First-principles data

Task: estimate the HSE06 ΔSCF on r²SCAN+rVV10 geometries result for a surface Hf atom (bonded to 6 O, and to Cl of the adsorbate; 1.4 Å below the adsorbate-free surface's top heavy atom) beside intact adsorbed SiMe2Cl2 on amorphous HfO2 bearing 6.7 OH groups per square nanometer (adsorbed at a surface density of 0.84 × 10¹⁴ per cm²) (remark: its lab check passed, but had no case like this; one small patch, and a learned potential made the glass; at best metastable, as a reacted form is lower; a bond of the surface opens; less sure for a transition metal in a compound).
Answer: core-level Hf 4f7/2 binding-energy shift (relative to the substrate's own line) 0.76 eV